Simulation summary

Q: What does r2SCAN meta-GGA give for tetragonal Lu2Ni2In (space group P4/mbm)?
A: The Lu-5d N(EF) per eV per Lu atom is 0.47, the Lu-4f N(EF) per eV per Lu atom is 0.004, the Ni-3d N(EF) per eV per Ni atom is 0.39, the In-5s N(EF) per eV per In atom is 0.028 and the In-5p N(EF) per eV per In atom is 0.56.